Computed values

rock-salt yttrium(III) nitride(001), film 22.1 angstroms in thickness | r2SCAN meta-GGA | EA 2.78 eV
GdLaO3 [P3m1], (11-20) surface, 7.6 Å film | DFT (PBEsol) | surface energy σ 1.15 J/m2
InGaS₃ [No. 155] | DFT (PBEsol) | electron effective mass m* 0.07 mₑ
Sn₃PtS₇Se [No. 160], As at the Se position, site fraction 1/4 | HSE06 hybrid DFT | calculated widest DOS gap near the Fermi level EF 0.869 eV | calculated gap between the highest occupied and lowest unoccupied levels 0.869 eV | net spin magnetisation per cell 1 Bohr magnetons | maximum local spin moment 0.300 Bohr magnetons